When perovskite BaTiO₃ with 1 Al and 1 Ta both substituting for Ti per 8 formula units (lowest arrangement found, stress-free, space group Cm, pseudocubic axes a ≤ b ≤ c) is calculated with DFT-LDA (remark: not checked against measurements), the unit-cell edge length a is 3.943 Å, the unit-cell dimension b is 3.948 Å, the c is 3.948 Å, the V/Z is 61.47 Å3 and the mean interoctahedral B–X–B bond angle is 176.5 °.